First-principles data

At the DFT-LDA level, the point defect Si(As) (site 2 of 2) in a sheet of As2O3 (1 in every 8 substituted) (remark: doubtful: it includes the strain energy of another functional's geometry) shows a substitution energy of -1.3 eV.
According to vdW-DF3-opt1, the point defect Na(Sr) (13-fold site) in ordered Ba2.5Sr2.5Mg (No. 12) (1 in every 15 substituted) (remark: doubtful: it includes the strain energy of another functional's geometry) has a substitution energy of 0.2 eV.
According to vdW-DF2, the point defect Na(Lu) in M'-type LuTaO4 (1 in every 4 substituted) (remark: doubtful: it includes the strain energy of another functional's geometry) has a substitution energy of 8.4 eV.
At the r²SCAN level, P substituting for As (site 1 of 3) in Al5As3Sb2 (R3m) (1 in 21) shows a substitution energy of -0.1 eV.
At the rVV10 level, Cl substituting for Se (site 1 of 4) in ZrSn3Se8 (P-1) (1 in 16) shows a substitution energy of -1.5 eV.
At the HSE level, the point defect Co(Rh) (5-fold site) in HfRh6Si4 (No. 187) (1 in every 18 substituted) shows a substitution energy of 1.6 eV.
At the MACE-MPA-0+D3(BJ) (machine-learned potential) level, Hg substituting for Li in LiVN2 (I-42d) (1 in 8) shows a substitution energy of 3.1 eV.
According to r2SCAN+SOC, Ge substituting for As in NiAs-type AlAs (P63/mmc) (1 in 36) (remark: doubtful: it includes the strain energy of another functional's geometry) has a substitution energy of 1.3 eV.
At the DFT-LDA level, the point defect Mo(Pt) in L10 CoPt (1 in every 16 substituted) (remark: doubtful: it includes the strain energy of another functional's geometry) shows a substitution energy of 0.0 eV.
According to BEEF-vdW, the point defect Pd(Pt) in ScPtGe (No. 62) (1 in every 8 substituted) (remark: doubtful: it includes the strain energy of another functional's geometry) has a substitution energy of 0.5 eV.
At the GGA-PBEsol level, Cd substituting for Sb in BaCuSbSe3 (P-1) (1 in 6) shows a substitution energy of -0.5 eV.
According to DFT-LDA, the point defect Mn(Mg) (next to 4 Ir, 4 Li and 6 Mg) in Li2MgIr (No. 215) (1 in every 8 substituted) (remark: doubtful: it includes the strain energy of another functional's geometry) has a substitution energy of 1.1 eV.
At the HSE level, the point defect Y(Lu) in LuAG (Lu3Al5O12) (1 in every 12 substituted) shows a substitution energy of -0.2 eV.
At the PET-OMat-S (machine-learned potential) level, Na substituting for Ti in NiAs-type TiSe (P63/mmc) (1 in 18) shows a substitution energy of 0.4 eV.
According to GGA-PBEsol, the point defect Mg(Zn) in Cu2ZnAl2 (No. 13) (1 in every 6 substituted) has a substitution energy of 0.2 eV.
At the r²SCAN level, the point defect Zn(Pt) in ScRh2PtB (No. 10) (1 in every 6 substituted) shows a substitution energy of 1.6 eV.
According to DFT-LDA, In substituting for Cd (site 3 of 4) in Cd4Zn4Se7Te (P3m1) (1 in 12) (remark: doubtful: it includes the strain energy of another functional's geometry) has a substitution energy of 0.9 eV.
At the r2SCAN+D3(BJ) level, Mo substituting for Hf (13-fold site) in Hf3Te2 (I4/mmm) (1 in 15) shows a substitution energy of 1.5 eV.
At the HSE level, the point defect As(Si) in CaRhSi (No. 129) (1 in every 8 substituted) shows a substitution energy of -0.3 eV.
At the MS-PBEl level, the point defect Sc(Zr) (14-fold site) in Zr6FeSb2 (No. 157) (1 in every 18 substituted) (remark: doubtful: it includes the strain energy of another functional's geometry) shows a substitution energy of 0.2 eV.
According to GGA-PBEsol, the point defect Se(Bi) in La3Cu3Bi4 (No. 220) (1 in every 16 substituted) (remark: doubtful) has a substitution energy of -0.5 eV.
According to r²SCAN, the point defect Ga(Zn) in Sc3Cu2Zn3 (No. 189) (1 in every 9 substituted) has a substitution energy of -0.6 eV.
At the r²SCAN level, the point defect Cd(In) (site 1 of 2) in CsInBr3 (No. 148) (1 in every 6 substituted) shows a substitution energy of 0.1 eV.
According to SevenNet-l3i5 (machine-learned potential), the point defect Ni(Au) in AuCu5Zn2 (No. 55) (1 in every 4 substituted) has a substitution energy of 0.0 eV.
According to GGA-PBEsol, the point defect Rh(Cd) in CdSnP2 chalcopyrite (1 in every 8 substituted) has a substitution energy of 0.2 eV.
At the HSE level, the point defect Tl(Cd) in CdZn2Te3 (No. 9) (1 in every 6 substituted) (remark: doubtful: it includes the strain energy of another functional's geometry) shows a substitution energy of 1.5 eV.
At the r²SCAN level, Zr substituting for Ta in Ta2Co (I4/mcm) (1 in 16) shows a substitution energy of 0.3 eV.
According to HSE, In substituting for Al (site 1 of 6) in RhCu3Al6 (P3m1) (1 in 18) has a substitution energy of 0.5 eV.
At the MACE-MPA-0+D3(BJ) (machine-learned potential) level, the point defect Mn(Bi) (site 2 of 3) in Bi2Te (No. 164) (1 in every 24 substituted) shows a substitution energy of 0.3 eV.
According to HSE06+D3(BJ), the point defect Se(S) in CdI2-type SiS2 (1 in every 36 substituted) (remark: doubtful: it includes the strain energy of another functional's geometry) has a substitution energy of 0.6 eV.
According to PET-MAD-S 1.6 (machine-learned potential), the point defect Se(S) (3-fold site) in Bi3S4 (No. 166) (1 in every 16 substituted) (remark: doubtful: it includes the strain energy of another functional's geometry) has a substitution energy of 0.0 eV.
According to GGA-PBEsol, the point defect Pb(Sn) in PtPd9Sn2 (No. 123) (1 in every 8 substituted) has a substitution energy of 1.1 eV.